Computed values

PBEsol gives a thin film exposing the (001) face of iridium (about 10 Å thick, with cobalt in place of the outermost iridium) a magnetic moment of 0.82 μ_B/atom.
HSE06 predicts that a Ge3 Si2 Sn1(010) slab in Cm, #8 (H-terminated 8.1 Å slab) has a theoretical lowest direct bandgap of 1.830 eV.
PBEsol gives an ordered Si0.5Ge0.5(001) slab in C2/c, #15 (H-terminated 8.3 Å slab) a theoretical bandgap energy of 1.35 eV. Measurements on Si0.5Ge0.5 (alloy, amorphous) find an optical gap of 1.45 eV (film, hydrogenated a-Si,Ge:H, about 50 at.% Ge, glow discharge, Tauc plot).
PBE gives the (101) surface of Ta2Si in I4/mcm (9.7 Å film) (remark: doubtful: it includes the strain energy of another functional's geometry) a specific surface energy of 2.62 J/m^2.
PBE+D3(BJ) gives Tl3Al3Se5Te in Cm a bulk modulus of 25 GPa.
PBE predicts that the (010) surface of Pb6SSe2Te3 in C2/m (13.2 Å film) (remark: doubtful: it includes the strain energy of another functional's geometry) has a specific surface energy of 0.26 J/m^2.
r2SCAN gives an orthorhombic nickel monosilicide(001) slab in Pnma, #62 (film 5.6 angstroms in thickness) a near-Fermi-level density of states (DOS, window half-width ≈ 0.2 eV) of 0.617 states/eV per atom.
PET-MAD-S 1.6 (machine-learned potential) gives ordered In0.6Al0.4P in Imm2, #44 an E_f of -0.51 eV per atom.
PET-MAD-S 1.6 (machine-learned potential) predicts that the V_{N}^{0} defect (next to 6 Mo) in ordered W0.25Mo0.75N in P-6m2, #187 (32-atom supercell, referenced to the pure elements) has an energy of formation of 1.48 eV.
HSE06@PBE predicts that Hf1 O8 Si2 Sn1 in I-4m2, #119 has a theoretical widest band gap in the vicinity of the Fermi level of 4.376 eV and a theoretical HOMO-LUMO gap of 4.376 eV.
optB88-vdW gives a β-trisilicon tetranitride(0001) slab (film 5.9 angstroms in thickness) an electron affinity (EA) of 4.15 eV. In the lab, Si3N4 (amorphous) shows an electron affinity of 2 eV.
PBEsol predicts that Pb3Se2Te in P21/m has a cell length a of 7.602 angstrom, a b-axis length of 4.395 angstrom, a cell length c of 10.77 angstrom, a crystal density of 8.372 g/cm3, a nearest-neighbor distance averaged over all atoms of 3.083 angstrom and a β angle of the conventional unit cell of 90.04 deg.
r²SCAN0 gives the N_{Si} defect in C5 Si3 in P-43m, #215 (1 out of 12) (remark: doubtful) a cell spin magnetic moment of 0.000 Bohr magnetons and a largest atomic spin magnetic moment of 0.000 Bohr magnetons.
PBEsol gives Co7 Fe1 in P-6m2, #187 an E_f of 0.02 eV per atom.
PBE+D3(BJ) gives a sheet of NbS2 in P63/mmc (2 layers) a near-Fermi-level density of states (DOS, window half-width ≈ 0.2 eV) of 0.835 states/eV per atom.
PBEsol gives an O5 Sc2 Sn1(001) slab in Cmcm, #63 (film 5.2 angstroms in thickness) an electron affinity (EA) of 1.91 eV.